DFT results

ωB97X-D3(BJ) run on the transition state of the gas-phase protolysis IrF6 + (CH3)3CNH2 → Ir((CH3)3CNH)F5 + HF, doublet path finished: bond-forming H···F distance = 1.07 Å, H–F Mayer bond order (forming bond) = 0.61
r2SCAN+rVV10 run on amorphous Al₂O₃ with 7.2 OH/nm², reaction O-H* + HfCp2Cl2 → O-Hf(C5H5)2Cl* + HCl (HfCp2Cl2 = dichlorobis(cyclopentadienyl)hafnium), 1.11 nm² supercell (remark: one patch of a glass that a learned potential made; the slab has a lower form) finished: length of the new Hf-O bond in the product = 1.89 Å
r2SCAN+rVV10 on rescaled PBEsol geometries run on cobalt metal (P6₃/mmc, No. 194), (0001) cleavage with Pd replacing Co atoms at the fracture plane, 1 Pd per 4 primitive in-plane unit cells (planar density 4.78 × 10¹⁴ cm⁻²), electrically neutral cell, fracture plane between layers initially 1.98 Å apart (remark: not checked against measurements) finished: rigid ΔW_sep per Pd atom (doped minus pure crystal) = -0.47 eV, peak tensile stress in unrelaxed cleavage, approximated by the stress at PBEsol's peak-stress opening = 33.8 GPa, peak traction change Δσ_max/σ_max,0 relative to the pure crystal (estimated at the PBEsol peak opening) = -8.4 %
LAK on r2SCAN geometries run on Si (Fd-3m) with N on 3.12% of the Si sites (1.5×10²¹ cm⁻³), periodic array of neutral dopants, at the undoped r2SCAN lattice, site symmetry 3m, no spin-orbit coupling (remark: not checked against measurements) finished: calculated band gap of the pristine host = 1.137 eV
r2SCAN+rVV10 run on bilayer of WSSe (S-W-Se from the bottom) on MoSSe (S-Mo-Se from the bottom) in AbA CbC stacking, stacking order: bottom → top, anions: uppercase, in-plane lattices: strained to match (remark: not checked against measurements) finished: absolute Γ-point VBM position (referenced to the vacuum above) = -4.695 eV, VBM weight on layer 1 from the bottom = 78 %, VBM weight on layer 2 from the bottom = 22 %, EC(K) − E_vac,top = -3.466 eV, contribution of layer 1 from the bottom to the conduction band minimum = 0.00 %, contribution of layer 2 from the bottom to the conduction band minimum = 100 %
r2SCAN+rVV10 run on polar orthorhombic (Pca21) HfO2 with Gd on 12.5% of the cation sites, Ti on 6.25% of the cation sites and compensating vacancies on 3.12% of the O sites, stress-free, one quasi-random Hf26Gd4Ti2O62 cell, single domain, axis 1 the long one and 3 along the polarization as counted from fluorite (remark: the polar phase is strongly distorted) finished: clamped-ion e33 = 0.44 C/m², e33 − e33^(0), with e33^(0) the clamped-ion term = -1.13 C/m², clamped-ion C33 = 445 GPa
rev-vdW-DF2//r2SCAN+rVV10 run on amorphous Ta2O5 with 4.7 OH per nm², reaction O-[C5H13O2Si]* + Hf(NMe2)4 → O-Hf(NMe2)3* + [C5H13O2Si]NMe2 (Hf(NMe2)4 = tetrakis(dimethylamido)hafnium) at a full inhibitor layer of trimethoxy(propyl)silane (bound by Si(nPr)(OMe)3 + H* → SiC5H13O2* + CH4O; 1.6 per nm²), 1.27 nm² cell (remark: not checked against measurements; an unconfirmed saddle; one patch of a glass that a learned potential made; the slab has a lower form) finished: ETS relative to the separated reactants = 1.10 eV, ΔE‡ (from the adsorbed state) = 1.89 eV
r2SCAN run on a-InGaZnO (In:Ga:Zn = 5:1:6), Zn atom (bonded to 4 O; 3.77 Å from the defect) at an O vacancy holding one H (charge -1; as H on metal; the missing O was bonded to 1 In, 1 Ga and 1 Zn; nearest metals Ga at 1.6 Å, In at 2.2 Å, Zn at 2.9 Å, In at 3.3 Å and In at 3.5 Å) (remark: not checked against measurements; a learned potential made the glass; it may ionize in a larger cell; metals trap two of the electrons, and in HSE06 such forms are almost never as stable as charge +1; without the cell's charged background, about 0.2 eV higher per unit of positive charge; with the core hole its sign may differ) finished: initial-state Zn 1s core-level binding energy shift relative to the Zn average in the defect-free film = -0.25 eV, defect-induced initial-state shift in the Zn 1s binding energy of the same atom = 0.06 eV